DFT results

| Crystal | Symmetry | Case | Method | Remark | Result |
|---|---|---|---|---|---|
| intermetallic Os2Al3 | I4/mmm | unsupported (001) film with a thickness of 2.12 nm, made, 15-atomic-layer slab, both surfaces Al-terminated, unrelaxed spacing of 1.26 Å to the subsurface Os layer, T = 300 K, transport along [110] | PBEsol + non-self-consistent spin-orbit coupling on rescaled r²SCAN geometries | not checked against measurements | G_ball/W (ΔEF = -0.2 eV) 21.3 G₀/nm; G_ball/W (ΔEF = -0.1 eV) 17.0 G₀/nm; G_ball/W (ΔEF = +0.1 eV) 12.1 G₀/nm; G_ball/W (ΔEF = +0.2 eV) 10.3 G₀/nm |
| NbAs | I41md | free-standing 0.69 nm thick (100) film, 4 atomic layers, with 2.4 O atoms/nm² adsorbed in an ordered layer on the top face, 300 K, current along [010] | PBEsol + non-self-consistent spin-orbit coupling on rescaled r²SCAN geometries | not checked against measurements; a slightly lower magnetic state may exist | conductance per unit width in the ballistic limit 2.79 G₀/nm; Sharvin conductance per unit area 0.314 ×10¹⁵ S/m²; ballistic conductance per unit area normalised by its bulk value 6.76; (σ/τ)/(σ/τ)_bulk at equal constant τ 3.02 |